Simulation summary

## monoclinic Cu(HSeO₃)₂·2H₂O [P2₁/c]
r2SCAN+rVV10 results
average vibrational frequency of the copper atoms: 201 cm⁻¹
average vibrational frequency of the hydrogen atoms: 1662 cm⁻¹
average vibrational frequency of the selenium atoms: 250 cm⁻¹
average vibrational frequency of the oxygen atoms: 422 cm⁻¹

## CuSCN [P63mc]
r2SCAN results
rms vibrational amplitude of copper along a single axis at T = 0 K: 0.055 Å
rms vibrational amplitude of carbon along a single axis at T = 0 K: 0.069 Å
rms vibrational amplitude of nitrogen along a single axis at T = 0 K: 0.078 Å
rms vibrational amplitude of sulfur along a single axis at T = 0 K: 0.054 Å

## triclinic Nd₂As₄O₉ [P-1]
r2SCAN results
gravimetric heat capacity at constant volume (298 K): 0.400 J/(g K)

## rhombohedral NdOF [R-3m]
r2SCAN results
electron polaron coupling constant α: 4.28
conduction-band polaron binding energy: 271 meV
Fröhlich electron-phonon coupling parameter for holes: 6.40
mean energy of the longitudinal polar phonons: 60 meV

## AgMg2InSe4 [I-42m]
r2SCAN and r2SCAN+rVV10 results
remark: signs depend on the cell's orientation
Pockels coefficient r63: 2.36 pm/V
Pockels coefficient r41: 1.94 pm/V

## monoclinic CdSiAsP [Cc]
r2SCAN results
nearest-neighbour bond length d(Si–P): 2.26 Å
nearest-neighbour bond length d(Si–As): 2.36 Å
nearest-neighbour bond length d(Cd–P): 2.56 Å

## orthorhombic ZrSrF₆ [Cmme], electron transport
HSE06+SOC results
remark: The electrons are so heavy that they may hop rather than move in bands, which the calculation assumes
thermoelectric power (TEP) at 300 K with doping of 1e+18 per cubic centimetre: -765 μV K⁻¹
thermoelectric power (TEP) at 300 K with doping of 1e+19 per cubic centimetre: -566 μV K⁻¹
thermoelectric power (TEP) at 300 K with doping of 1e+20 per cubic centimetre: -368 μV K⁻¹
thermoelectric power (TEP) at 300 K with doping of 1e+21 per cubic centimetre: -171 μV K⁻¹

## CsYbS2 [P63/mmc], at 300 K
r2SCAN+rVV10 results
median mean free path of heat-carrying phonons: 31 nm
median group velocity of heat-carrying phonons: 1.6 km s⁻¹
median lifetime of the phonons responsible for heat conduction: 20 ps